TaMoNiAl in F-43m | EAM (force field) (remark: without LO-TO splitting) | highest-frequency Γ mode without LO–TO splitting 237 cm^-1
Nb3Co4Al in P4/mmm | MACE-MPA-0 (machine-learned potential) (remark: without LO-TO splitting) | highest-frequency Γ mode without LO–TO splitting 370 cm^-1
Ti6C2O in P4_2/mnm | PBEsol (remark: without LO-TO splitting) | highest-frequency Γ mode without LO–TO splitting 703 cm^-1
ScMg3AlO6 in R3m | rigid-ion Morse (force field) (remark: without LO-TO splitting) | highest-frequency Γ mode without LO–TO splitting 790 cm^-1
Ag3AsS4 in I-42m | PET-OMAD-S (machine-learned potential) (remark: without LO-TO splitting) | highest-frequency Γ mode without LO–TO splitting 348 cm^-1
LaRuCrSi2 in I-4m2 | PET-OMat-S (machine-learned potential) (remark: without LO-TO splitting) | highest-frequency Γ mode without LO–TO splitting 371 cm^-1
KBaBi in F-43m | PET-MAD-S 1.6+D3(BJ) (machine-learned potential) (remark: without LO-TO splitting) | highest-frequency Γ mode without LO–TO splitting 115 cm^-1
BaNi2Si in P63/mmc | MACE-MPA-0 (machine-learned potential) (remark: without LO-TO splitting) | highest-frequency Γ mode without LO–TO splitting 323 cm^-1